First-principles data

compound, system, functional, remark, ¹⁷O quadrupolar coupling constant C_Q [MHz]
amorphous InGaZnO4 of low density (4.75 g/cm³), "O atom (bonded to 1 In and 2 Ga at 1.86 to 2.12 Å), defect-free, quenched sample 6", r2SCAN with semicore states, such values missed their lab check; a learned potential made the glass, 5.10